PBEsol on HSE06 geometries predicts that interstitial Si (charge -2; 5.8 Å into the amorphous Si3N4 from the interface; nearest its centre are Si at 0.0 Å, H at 1.4 Å and N at 1.7 Å) in a stack of SiO2/Si3N4 interface (remark: atoms' shifts narrowly missed their lab check; one small model of the interface; includes a wider rearrangement of the stack; a bond of the stack has broken) has an initial-state N 1s binding-energy shift caused by the defect (one atom 3.6 Å from the defect's centre, the lower in value of 2 sorts there) of -1.05 eV and an initial-state N 1s binding-energy shift caused by the defect (one atom 3.6 Å from the defect's centre, the higher in value of 2 sorts there) of -0.72 eV.